DD-r²SCAN gives a nearest-neighbor F_O–V_O pair in A-lanthanum oxide (in its lowest form at each charge) (remark: not checked against measurements) an Ω_rel for q = -1 with E_F at the valence-band maximum of 5.7 Å3 and a relaxation volume ΔV_rel of the -1 charge state, Fermi energy at the conduction band edge of 5.2 Å3.

harmonic transition-state theory on optB88-vdW//rev-vdW-DF2 gives the bond scission CH₃CH₂OH(a) → CH₃CHOH(a) + H(a) on Mo(110) with an ethylbenzene adlayer of 1.7 molecules/nm² (1.75 nm² cell, PhEt: ethylbenzene) (remark: the same calculation in rev-vdW-DF2 missed its lab check on clean surfaces' barriers; the search may have missed a lower arrangement of the layer; any barrier to entering the layer is left out) a log₁₀ of the reaction probability per gas-surface collision at 300 °C, without blocking by the layer of -3.0.